Computed values

Cd3S2Se (space group R3m); DFT-LDA; volume: 25.4 Å³/atom
Hf3LiAl2 (space group P4/mmm); DFT-LDA; volume: 17.8 Å³/atom